formula & space group & system & lab value & method & remark & calculated band gap [eV] \\
\hline
trigonal LaLuO$_{3}$ & P3m1, #156 & P = 16 GPa & LaLuO3 (perovskite, Pnma) at ambient pressure: optical gap = 5.6 eV & PBE0@PBE & - & 6.9 \\
BeZnSe2 & P3m1 & +4.5% shear strain between [0001] and [11-20] & - & HSE06@PBE & - & 3.1 \\
monoclinic As$_{3}$Sb & Pm, #6 & - & - & r2SCANh & - & 0.0 \\
InBr & - & isolated sheet & - & HSE06 hybrid DFT & - & 3.1 \\
tetragonal KBiPb$_{2}$O$_{6}$ & I$\bar{4}$2m, #121 & - & - & HSEsol & - & 1.7 \\
monoclinic HfTi$_{3}$O$_{8}$ & Cm, #8 & - & - & HSE06 hybrid DFT & - & 3.8 \\
trigonal V$_{3}$S$_{4}$Se$_{2}$ & P$\bar{3}$m1, #164 & same cell size and shape as Sn$_{3}$S$_{4}$Se$_{2}$ & - & HSE06 hybrid DFT & - & 0.0 \\
rhombohedral Bi$_{2}$FeAlO$_{6}$ & R3, #146 & - & - & LAK & not the ground state & 2.0 \\